Crystal	Symmetry	Case	Theory	Remark	Total spin moment per cell [μB]	Largest local magnetic moment (spin contribution) [μB]
ZnCoTe2	P-4m2, #115	neutral point defect Co_i, 32-atom supercell at +3% (001) epitaxial strain	r2SCAN	doubtful: the moment doesn't fit the electron count, so bands are partly filled on this k-mesh	2.333	2.103
HfNb2O6	P42/mnm, #136	neutral point defect V_Nb, 36-atom simulation cell	WC	doubtful	0.017	0.007
Sr2ZnP2	C2/c	Si substituting for P, 1 in 12	PBE	-	0.947	0.149
AlB5N6	R3, #146	point defect O_N (site 1 of 4), site fraction 1/24	PBEsol	-	0.999	0.316
iridium(IV) sulfide	Pnma, #62	point defect P_S (site 4 of 4), site fraction 1/32	r2SCAN	-	1	0.242
zinc blende gallium(III) phosphide	-	neutral point defect V_Ga, 32-atom simulation cell	AM05	doubtful: the moment doesn't fit the electron count, so bands are partly filled on this k-mesh	1.889	0.149
Al5Ga3As4Sb4	P3m1, #156	point defect Be_Al (site 4 of 5), 20% Be doping	PBEsol+D3(BJ)	doubtful	0.144	0.018
Sn4PbSe5	I4/mmm, #139	point defect As_Se (next to 4 Pb and 2 Sn), 20% As doping	LDA	doubtful	0.000	0.000
InAlSc4N6	Cmmm, #65	neutral point defect V_N (site 1 of 4), 24-atom simulation cell	HSE06	doubtful	0.000	0.000
HgCsSb	P63/mmc, #194	point defect Sn_Sb, 25% Sn doping	PBEsol	doubtful	0.418	0.124
half-Heusler lithium zinc phosphide	-	neutral point defect V_Li, 24-atom simulation cell	PBE	doubtful	0.000	0.000
AlInYN3	P3m1, #156	neutral point defect V_Al, 24-atom simulation cell	LDA	doubtful: the moment doesn't fit the electron count, so bands are partly filled on this k-mesh	1.25	0.140